First-principles data

| compound | theory | N 1s binding energy shift [eV] | Si 2p binding energy shift of the left atom [eV] |
|---|---|---|---|
| oxygen-bridged silicon dimer terminated by NC– (left) and –H (right) at a strain of +1.5% | r2SCAN ΔSCF with a full core hole | -0.95 | 1.47 |